Crystal, Space group, Functional, Result
PdAgTe₄, "C2/m, monoclinic", r²SCAN+rVV10, K0 50 GPa
Cr₃P₄O₁₄, "P1̄, triclinic", r²SCAN+U, K0 90 GPa
Ag₃LaF₆, "P2₁/c, monoclinic", r²SCAN, electron DOS effective mass 0.62 m_e; effective DOS Nc (T = 300 K) 1.2e+19 per cm³; energy of the next conduction band above the lowest one 2.14 eV; hole effective mass mh* 5.5 m_e; hole DOS effective mass 14 m_e; Nv at room temperature 1.3e+21 per cm³
Sc3ZnAl3Ge2, P-62m, r²SCAN, partial DOS of Sc 3d states at EF per eV and Sc atom 0.91; partial DOS of Zn 3d states at EF per eV and Zn atom 0.022; partial DOS of Al 3p states at EF per eV and Al atom 0.21; partial DOS of Ge 4s states at EF per eV and Ge atom 0.010; partial DOS of Ge 4p states at EF per eV and Ge atom 0.21
WNaKBr₆, "P3̄1c, trigonal", r²SCAN+U+rVV10, effective mass of holes in the a–b plane 2.5 m_e; effective mass of holes in the c direction 3.0 m_e
Cs3Mo6O2(PO4)2(P2O7)4, P-1, r²SCAN+U, fractional change in magnetic moment per fractional change in volume 0.08; bulk modulus 42.5 GPa
Sr2IrZn3Ga4, P-4m2, r²SCAN, ⟨V_Bader⟩(Sr) 18.6 Å³; ⟨V_Bader⟩(Ir) 26.0 Å³; ⟨V_Bader⟩(Zn) 18.4 Å³; ⟨V_Bader⟩(Ga) 19.9 Å³
C10H6AgNO2, C2/c, r²SCAN+SOC, spin-orbit-induced spin splitting in the valence band 0.00 meV; spin-splitting parameter α of the valence band 0.00 eV Å; magnitude of the conduction-band spin splitting 0.00 meV; spin-splitting strength α in the conduction band 0.00 eV Å